Calculated properties

According to RS-DDH, AlGaSSe<sub>2</sub> (Imm2) ((1,1) superlattice) has a calculated band gap of 3.2 eV.
According to HSE, CoSi (Pmmn) has a calculated band gap of 0.0 eV.
According to optB88-vdW, ordered TiTa<sub>0.5</sub>Nb<sub>0.5</sub> (P2<sub>1</sub>/m) ((2,2) superlattice) has a calculated band gap of 0.0 eV.
According to GGA-PBEsol, In<sub>4</sub>HgSeTeS (P2/m) ((3,3) superlattice) has a calculated band gap of 0.0 eV.
According to DD-PBE0, LiCuAl<sub>2</sub>Se<sub>2</sub>S<sub>2</sub> (C2) ((1,1) superlattice) has a calculated band gap of 3.4 eV.
According to r²SCAN, Mg<sub>2</sub>LaSmCu<sub>4</sub> (P-6m2) ((1,1) superlattice) has a calculated band gap of 0.0 eV.
According to WC, ZnSiAsP (P-4) (2 + 2 superlattice) has a calculated band gap of 1.2 eV.
According to GGA-PBEsol, Li<sub>4</sub>ReWS<sub>6</sub> (R-3) ((1,1) superlattice) has a calculated band gap of 0.0 eV.
In experiments on GaTe (C2/m), the band gap is 1.66 eV (298 K). According to GGA-PBEsol, rocksalt GaTe (Fm-3m) has a calculated band gap of 0.0 eV.
When Sn (α) is measured, the band gap is 0.0 eV (0 K, direct). According to WC, bct Sn (I4/mmm) has a calculated band gap of 0.0 eV.
At the HSE level, WC<sub>2</sub> (R-3m) shows a calculated band gap of 0.0 eV.
At the PBEsol+DMFT level, NbIrNi<sub>4</sub> (F-43m) shows a calculated band gap of 0.0 eV.
According to r²SCAN, ordered Zr<sub>0.5</sub>Ti<sub>0.5</sub>S (Pmma) ((1,1) superlattice) has a calculated band gap of 0.0 eV.
According to HSE, Zr<sub>3</sub>Pt<sub>2</sub>Ni (P2<sub>1</sub>/m) has a calculated band gap of 0.0 eV.
According to GGA-PBEsol, CoNiCuAl3 (Pmma) (2 + 2 superlattice) has a calculated band gap of 0.0 eV.
At the GGA-PBEsol level, RhPt<sub>2</sub>AlGa (Cmmm) ((2,2) superlattice) shows a calculated band gap of 0.0 eV.
At the DD-RSH-CAM level, CsKNbVN<sub>4</sub> (Pmm2) ((2,2) superlattice) shows a calculated band gap of 1.9 eV.
At the HSE level, Mg<sub>2</sub>Cd<sub>2</sub>SSe<sub>3</sub> (Cm) shows a calculated band gap of 2.4 eV.
At the GGA-PBEsol level, Fe<sub>3</sub>AlSiGe (P4/mmm) ((1,1) superlattice) shows a calculated band gap of 0.0 eV.
At the HSE level, Ag<sub>2</sub>SiSSe<sub>2</sub> (Cmc2<sub>1</sub>) shows a calculated band gap of 1.8 eV.
At the HSE level, Cu4Ge2TeSSe4 (Cm) (2 + 2 superlattice) shows a calculated band gap of 0.7 eV.
At the LDA (VWN) level, a 2D slab of CrSCl (180°-twisted bilayer, Cl-on-Cl stacking) shows a calculated band gap of 0.7 eV.
According to OFR2, Fe<sub>4</sub>Co<sub>2</sub>SiGe (P-4m2) ((1,1) superlattice) has a calculated band gap of 0.0 eV.
According to LDA, Ni<sub>2</sub>CuSn (Amm2) has a calculated band gap of 0.0 eV.